MgZnGa (110) surface (C2/m, No. 12), thickness t = 11.1 Å by PBEsol -> workfunction 4.41 eV
Y3PtGa3Sn2 (P31m), neutral Sn vacancy, 27-atom cell, from the pure elements by HSE06 (remark: doubtful: it includes the strain energy of another functional's geometry) -> energy of formation 1.23 eV